First-principles data

compound  space group  method  remark  maximum zone-center phonon frequency (no LO-TO splitting) [cm-1]
LaHBrI  R3m  rVV10  without LO-TO splitting  931